{"compound": "InCu", "space_group": "R-3m", "method": "r2SCAN meta-GGA", "density of states within about 0.2 eV of the Fermi energy [states/eV per atom]": 0.347, "mean carrier speed at the Fermi energy [10⁵ m/s]": 12.54, "total energy with respect to the Imma structure [meV per atom]": 78.23}
{"compound": "Sn2GeSeTe2", "space_group": "P3m1", "system": "[1-100], [0001] shear strain component = +3%", "method": "GGA-PBE", "mean nearest-neighbour (NN) spacing [Å]": 2.918, "smallest first-neighbour distance of tin [Å]": 2.866, "distance from tin to the furthest atom in its first coordination sphere [Å]": 3.454}
{"compound": "Fe2Rb3O4", "space_group": "Fdd2", "method": "r2SCAN meta-GGA", "largest local magnetic moment (spin contribution) [μB]": 3.940}
{"compound": "InAl2N3", "space_group": "P-3m1", "system": "biaxially strained by -1% in the (0001) plane", "method": "GGA-PBE", "energy relative to the unstrained structure [meV per atom]": 3.564, "average in-plane stress (σxx + σyy)/2 (tensile > 0) [GPa]": -5.632}